Calculated properties

Calculations on Co3Pt2O6(OH)4 [P-1] with r2SCAN meta-GGA yield a calculated smallest direct gap of 1.26 eV.